Computed values

Task: estimate the r²SCAN result for ordered Sc2Se1.5S0.5Te (C2) (remark: without LO-TO splitting).
Answer: highest Γ-point phonon frequency 291 1/cm

Q: What does r²SCAN give for Ru3Ga (I4/mmm) (remark: without LO-TO splitting)?
A: The highest Γ-point phonon frequency is 242 1/cm.